Computed values

Crystal	Symmetry	Functional	Average interband contribution to Im(ε) in the 800–2500 nm range
monoclinic TaNiS3	#11	r²SCAN+rVV10	15
tetragonal cobalt(II) phosphide	#115	r²SCAN	25
monoclinic RuZn2Ga	#11	r²SCAN	18
hexagonal Ti6InGa	#187	r²SCAN	49
Ca5Pb3	P63/mcm	r²SCAN	13
hexagonal Ca2Ru12P7	#174	r²SCAN	38
tetragonal NdCuGa3	#107	r²SCAN	39
orthorhombic Ba6Mg5Ag	#65	r²SCAN	19
tetragonal TiTa2Ru5B2	#127	r²SCAN	15
tetragonal Ag12AlSn3	#123	r²SCAN	31
tetragonal Ag6InSb	#123	r²SCAN	43
HfTaTe4	P2/m	r²SCAN+rVV10	13
Ni2In3	P-3m1	r²SCAN	17
NbW3	P4/mmm	r²SCAN	29
orthorhombic Sc2Pt4GeSi	#38	r²SCAN	13
rhombohedral Y8Si3AsTe3	#166	r²SCAN+rVV10	11
Ta2NbGe6	C222	r²SCAN	27
orthorhombic TiIrPd	#63	r²SCAN	38
La4IrSe2S	P2/m	r²SCAN+rVV10	12
tetragonal MgPd5Ga	#123	r²SCAN	27
rhombohedral Ti3Nb2Ga2	#166	r²SCAN	39
rhombohedral Ta2Cr3Ge	#166	r²SCAN	49
orthorhombic Sr2AgGe2Si	#69	r²SCAN	14
orthorhombic MnNi4	#71	r²SCAN	31
hexagonal TiRhP	#189	r²SCAN	40
orthorhombic Ag5Au3	#65	r²SCAN	15
tetragonal ScAuP2	#129	r²SCAN	21
orthorhombic Y2NbRu3	#65	r²SCAN	28
YScPd2	P4/mmm	r²SCAN	11
rhombohedral Hf2SnB	#166	r²SCAN	24
orthorhombic NbV2S	#63	r²SCAN	53
Li4Pd3Si	R32	r²SCAN	37